At the DFT-PBEsol level, Ni6Sn2BiSb (Pmm2) shows a formation energy of -0.13 eV/atom.